Simulation summary

Crystal; System; Functional; Remark; Result
hexagonal GeO2; complex formed by F incorporated on the O sublattice and a Ge vacancy (F_O–V_Ge), charge -3, atom: O with 2 Ge at 1.75 to 1.90 Å, part of the defect; HSE06 ΔSCF on r²SCAN geometries; "such values missed their lab check; an unsure alignment"; core-level O 1s binding-energy shift (relative to the perfect crystal) -2.93 eV
the reaction AlH(CH3)2* → Al(CH3)2* + H* on Al/Ir-terminated IrAl(110) precovered with 3.9 Al per nm²; 1.02 nm² cell; r²SCAN+rVV10//rev-vdW-DF2; "this method puts whole depositions too far uphill; it may split as it lands"; reaction energy (each species adsorbed separately) -1.02 eV
amorphous gallium-zinc oxide (5:1 Ga:Zn); Ga atom (bonded to 4 O at 1.84 to 1.89 Å) (the higher in coupling of 2 such), pristine, quenched model 7; r²SCAN; "such values missed their lab check; a learned potential made the glass"; "quadrupole coupling C_Q of ⁷¹Ga 15.1 MHz; field-gradient asymmetry η 0.44"
clean c-TaN(100) with a distorted structure; Al atom (bonded to O and 2 C, and to N of the surface) of intact adsorbed AlMe2(OiPr), adsorbed at an areal density of 0.65/nm²; RPBE ΔSCF on r²SCAN+rVV10 geometries; "not checked against measurements; the thin slab distorts; the surface is metastable, as it has a lower form; the slab is probably too thin, so it may be 0.4 eV off"; core-level Al 2p3/2 binding-energy shift (relative to Al bonded to O and 2 C in gaseous AlMe2(OiPr), after adding the adsorbate-free surface's work function) -2.11 eV